Calculated properties

When CoHf2Ge (space group No. 11) is calculated with HSE, the E_form is -0.47 eV/atom.
When NbTa5 (space group No. 164) is calculated with RPA@r2SCAN, the E_form is 0.01 eV/atom.
When AlPb2Mn5 (space group No. 139) is calculated with HSE (remark: doubtful: it relaxed to a cell whose proportions differ from the given one's by over 8%), the E_form is 0.15 eV/atom.
When GaCu4Mg3 (space group No. 139) is calculated with GGA-PBEsol, the E_form is -0.10 eV/atom.
When CsSrCaO6Cl (space group R3) is calculated with HSE, the E_form is -1.06 eV/atom.
We ran HSE on WCrPd6 (space group Pmm2) (remark: doubtful: it includes the strain energy of another functional's geometry) and found that its E_form is -0.17 eV/atom.
When Zn5Pd4Pt (space group No. 123) is calculated with GGA-PBEsol, the E_form is -0.55 eV/atom.
When ordered Hf0.25Ti0.75S2 (space group No. 166) is calculated with vdW-DF3-opt1 (remark: doubtful: it includes the strain energy of another functional's geometry), the E_form is -1.54 eV/atom.
When Bi6Se5 (space group No. 12) is calculated with AM05 (remark: doubtful: it includes the strain energy of another functional's geometry), the E_form is -0.18 eV/atom.
When Sc3Au2In (space group P4/mmm) is calculated with GGA-PBEsol, the E_form is -0.72 eV/atom.
When WSi (space group No. 198) is calculated with r²SCAN, the E_form is -0.16 eV/atom.
When ZnLiSeH (space group No. 166) is calculated with PET-OMAD-S (machine-learned potential), the E_form is -0.56 eV/atom.
When GaCuSiTe4 (space group No. 82) is calculated with rSCAN (remark: doubtful: it includes the strain energy of another functional's geometry), the E_form is -0.24 eV/atom.
We ran mBEEF on WNb2S4Se2 (space group P3m1) (remark: doubtful: it includes the strain energy of another functional's geometry) and found that its E_form is -0.86 eV/atom.
When SnTiS2Se2 (space group No. 12) is calculated with LDA, the E_form is -0.89 eV/atom.
When SnHfS3Se (space group No. 6) is calculated with SevenNet-0+D3(BJ) (machine-learned potential), the E_form is -1.05 eV/atom.